compound; space group; functional; result
Pt3In intermetallic; I4/mmm; DFT (r2SCAN); "11 component of the elastic stiffness tensor in Voigt notation 260 GPa; 12 component of the elastic stiffness tensor in Voigt notation 182 GPa; 13 component of the elastic stiffness tensor in Voigt notation 199 GPa; 33 component of the elastic stiffness tensor in Voigt notation 261 GPa; 44 component of the elastic stiffness tensor in Voigt notation 79.9 GPa; 66 component of the elastic stiffness tensor in Voigt notation 60.1 GPa"
Ag2CdI4 (silver cadmium iodide); I-42m; r2SCAN+rVV10 shifted to the HSE06 gap; "long-wavelength index of refraction 2.13; ion-clamped dielectric constant 4.53; index of refraction n for 589 nm light 2.23; long-wavelength birefringence 0.013; Δn at 589 nm 0.016; Abbe number Vd 13"
Ta2NbIr3; Imma; DFT (r2SCAN); "closest Ta–Ir contact distance 2.67 Å; NN Nb–Nb separation 2.75 Å"
Sc(NO3)3; P2_1/c; r2SCAN+rVV10; "me*[010] 2.2 m_e; electron effective mass along c 4.0 m_e"